Computed values

amorphous form of InGaZnO$_4$, Zn atom (bonded to 4 O; 1.88 Å from the defect) at an O vacancy (charge +2; the missing O was bonded to 2 Ga and 1 Zn; nearest metals Zn at 1.9 Å, Ga at 2.1 Å, Ga at 2.7 Å, In at 3.6 Å and Ga at 3.8 Å) by DFT (r2SCAN) (remark: such values missed their lab check; a learned potential made the glass; includes a lasting rearrangement of the glass) => QCC C_Q for Zn-67 -23.3 MHz, asymmetry parameter η of the electric field gradient tensor 0.24
gaseous SiH2ClSiClF2 by ωB97X-D3(BJ) => permanent electric dipole moment (μ) 1.61 D
clean TiN(100) surface, 1,2,4-triazole adsorbed, 1.16 nm² periodic slab model by rev-vdW-DF2//r²SCAN+rVV10 (remark: not checked against measurements) => molecular adsorption energy (negative if bound) -1.03 eV
dissociation step Al(CH$_3$CH(CH$_2$)CH$_3$)2Cl(ad) → Al(CH$_3$CH(CH$_2$)CH$_3$)2(ad) + Cl(ad) on the Al/Rh-terminated RhAl(110) slab by rev-vdW-DF2 (remark: this method missed its lab check) => transition-state energy relative to the gas-phase reactant -1.86 eV
H$_2$O$_2$ adsorbed at the bare (110) facet of InP, non-dissociative adsorption, θ = 0.68 nm⁻² by ωB97M-V//r²SCAN+rVV10 (remark: the same calculation in r2SCAN+rVV10 missed its lab check; at best metastable, as a reacted form is lower in r2SCAN+rVV10) => electronic adsorption energy ΔE$_{ads}$, exothermic negative -0.89 eV
decomposition step of surface-bound cyclic C(CH$_2$CH$_3$)CH$_2$CH$_2$CH$_2$CH$_2$ to cyclic C(CH$_2$CH$_3$)CH$_2$CH$_2$CH$_2$CH plus adsorbed H on Ni(111) by harmonic transition-state theory on optB88-vdW//rev-vdW-DF2 (remark: the same calculation in rev-vdW-DF2 missed its lab check on barriers) => log10 of the rate constant of the forward reaction in s⁻¹ at 200 °C 9.9, log10 of the rate constant of the forward reaction in s⁻¹ at 300 °C 10.4, log10 of the rate constant of the forward reaction in s⁻¹ at 400 °C 10.8, log10 of the reverse reaction rate per site in s⁻¹ at unit coverages and 300 °C 5.4
baddeleyite-type hafnium dioxide, point defect Co$_{\mathrm{i}}$, charge +2, spin 1/2, about Ci symmetry, nucleus: O with 1 Co at 1.87 Å and 3 Hf at 2.14 to 2.19 Å, 1.87 Å from the atom with the most spin, mean of 2 alike by PBEsol on HSE06 geometries => isotropic hyperfine interaction with the oxygen-17 nucleus -1.60 MHz, uniaxial hyperfine constant b of the oxygen-17 nucleus (A∥ = a + 2b) -3.38 MHz, electric quadrupole interaction constant eQV_zz/h of O-17 -3.98 MHz, Voronoi spin population of the atom 0.003 electrons
conversion of IrCl(CO)$_3$* + H* into Ir(CO)$_3$* + HCl* on the Si-terminated IrSi(011) slab (bulk cell with b < a < c) by rev-vdW-DF2 (remark: the barrier may be too low, as DFT didn't follow the whole path; a much lower path may exist) => breaking Ir-Cl bond distance at the TS 2.99 Å, Cl···H distance in the TS geometry (bond making) 1.53 Å, TS imaginary mode frequency with a frozen slab (absolute value) 248 cm-1, net atomic Bader charges summed over the adsorbate in the transition state -0.42 e, ZPE correction to the forward barrier -0.10 eV
the gas-phase dissociative electron attachment e⁻ + InCl2(dmae) → InCl(dmae)⁻ + Cl, dmae: 2-dimethylaminoethoxo by ωB97M-V//ωB97X-D3(BJ) (remark: not checked against measurements) => E$_{th}$ (thermochemical, 0 K) 1.68 eV
reaction Ti(N(CH3)2)4* → Ti(CH3NCH2)(N(CH3)2)3* + H* on Si-terminated C54-TiSi2(111) precovered with 17.6 Ti per nm², periodic surface cell of 1.82 square nanometres by rev-vdW-DF2 (remark: this method missed its lab check on clean surfaces' barriers; the barrier may be too high, as the path starts above the reactants' lowest state; the program warned about an electronic state) => transition-state energy relative to the gas-phase reactant -2.86 eV
FE PbTiO$_3$ (tetragonal, P4mm, (001) orientation) between the Ru-terminated faces of two RuAl(001) electrodes shorted together, 17 cation planes thick, ending in TiO2, CsCl-type RuAl strained to fit the film, abrupt single-domain model, at the interface that the polarization points toward by r²SCAN+rVV10 (remark: not checked against measurements; the electrode is strained by up to 8.0%) => interfacial separation (outermost film cations to first electrode plane) 1.87 Å, buckling Δz of the first electrode plane 0.00 Å, net Bader charge on the half of the electrode adjacent to the interface -0.40 e/nm², mean QTAIM charge of the outermost O atoms in the film -1.20 e, greatest out-of-plane protrusion of the film's O atoms past its interfacial cation layer -0.25 Å
cubic metallic rhodium (Rh) [Fm$\bar{3}$m], point defect F$_{\mathrm{Rh}}$ by DFT (r2SCAN) (remark: not checked against measurements) => formation energy relative to the most stable F site 0.00 eV
2H-WSe2 (P63/mmc) with Ta on 4.17% of the W sites (6.7×10²⁰ cm⁻³), bulk layered crystal, periodic array of neutral dopants, at the undoped r2SCAN+rVV10 lattice, no spin-orbit coupling by LAK on r²SCAN+rVV10 geometries (remark: not checked against measurements) => rigid-band Fermi energy measured downward from the valence band edge of the dopant-free host at matched hole density 0.300 eV, rigid-band DOS at E$_F$ of the host at the same p-type carrier concentration 5.2e+21 per eV per cm³
gaseous P(OMe), name: methoxophosphorus by PBE0-D3(BJ)//ωB97X-D3(BJ) (remark: not checked against measurements) => VIE 8.35 eV, adiabatic IP 8.03 eV, vertical electron affinity 0.51 eV, EA_ad 0.62 eV, vertical detachment energy (VDE) of the anion 0.71 eV
amorphous InGaZnO_x (In/Ga/Zn molar ratio 1/2/1), O atom (bonded to 3 Ga; to 1 In and 3 Ga without the defect; 3.79 Å from the defect) at interstitial H (charge +1; as a hydroxyl; nearest metals Ga at 2.5 Å, Ga at 2.5 Å, In at 2.6 Å, Ga at 2.9 Å and Ga at 3.3 Å) by LAK on r²SCAN geometries (remark: such values missed their lab check; a learned potential made the glass) => C_Q(¹⁷O) 4.15 MHz
surface-bound Mo(HCl)(NH$_2$) on (001)-oriented, Mo/N-terminated beta-phase Mo$_2$N by rev-vdW-DF2 (remark: some starts fell apart, so it may be short-lived) => Bader charge on the adsorbate (net) -0.11 e, work-function difference between the surface with and without the adsorbate, one adsorbate per 1.08 nm² -0.81 eV, wavenumber of the stiffest harmonic adsorbate mode 3411 cm-1